First-principles data

compound, space group, system, theory, remark, ionization potential (IP) [eV]
layered LiRhO2, -, "(11-20) surface, 9.1 Å thick", N12-SX, -, 4.79
PoSbBr, No. 156, "two-dimensional structure, 1-layer", rVV10, doubtful, 6.52
Pt3S2TeSe3, -, two-dimensional structure, HSE06, doubtful, 5.98
lanthanum zinc titanate, No. 14, "(010) surface, 5.6 Å thick", HSE12s, -, 6.32
MgHgZnTe3, No. 8, "(010) surface, 8.9 Å thick", r2SCAN+D4, -, 5.56
CaYIr, No. 216, "(110) surface, 7.1 Å thick", HSE06, -, 3.13
PbSn4Se5, C2/m, "(100) surface, 18.3 Å film", r2SCAN, "doubtful: the cells may differ in a second way, such as a distortion that only some of them made, so their differences needn't come from the stated change", 4.63
Fr4OCl2, I4/mmm, "(100) surface, 5.8 Å film", r2SCAN, -, 2.19
Y2CI2, -, "scandium dopant on an yttrium site in a sheet, site fraction 1/14", PBEsol, -, 5.02
BaSrTe2, P4/mmm, "(110) surface, 17.0 Å film", MS0, -, 4.51
Cu2HgSiS4, I-42m, "(100) surface, 5.4 Å film", r2SCAN, -, 5.89
RbNaTlBi, No. 160, "(11-20) surface, 7.9 Å thick", PBEsol, -, 2.99
BeTl2SiTe4, I-42m, "(100) surface, 4.2 Å film", LDA, -, 5.27
Ag2SiS3, No. 36, "(100) surface, 11.4 Å thick", r2SCAN, -, 6.00
HfS2Cl2, -, "tellurium dopant on a chlorine site in a sheet, site fraction 1/12", HSE06, doubtful, 6.64
Ga3Al2N2P3, No. 8, "(010) surface, 3.6 Å thick", PBEsol, -, 5.86